With LAK on r²SCAN geometries, we obtain for an In atom (neighbours O at 2.08, 2.22, 2.23 and 2.36 Å; H at 1.72 Å; nearest metal Zn at 2.93 Å; 1.72 Å from the defect) at an O vacancy holding two H (charge 0; as two H on metals; the missing O was bonded to 1 In and 2 Ga; nearest metals Ga at 2.0 Å, Ga at 2.0 Å, In at 2.4 Å, Zn at 2.9 Å and Zn at 3.0 Å) in amorphous InGaZnO4 (remark: such values missed their lab check, which had only other elements; a learned potential made the glass) a quadrupole coupling C_Q of ¹¹⁵In of -426 MHz and a field-gradient asymmetry η of 0.28.